Computed values

Compound; System; Method; Remark; ε(-1/-2) − E_VBM, Si0.75Ge0.25 [eV]
V_Si near the SiO2/Si0.75Ge0.25(110) interface (Si0.75Ge0.25 pseudomorphic to Si); Si0.75Ge0.25 side of interface 1, d = 0.8 Å, NN = 1 O + 3 Si; DFT-r2SCAN; "one site in one model; one charge is only metastable; includes a wider rearrangement of the stack; the same calculation in HSE06 missed its lab check"; 0.90